Computed values

hybrid DFT (HSE06) gives a neutral Vac_{Ir} center in IrRhCuSi (space group No. 216) (32-atom cell) a density of states within about 0.4 eV of the Fermi level of 0.273 states/eV per atom.
MACE-MPA-0 (machine-learned potential) predicts that a neutral Cu interstitial in Zn3Se2Te (space group P3m1) (24-atom cell, from the pure elements) has a defect formation energy of 1.45 eV.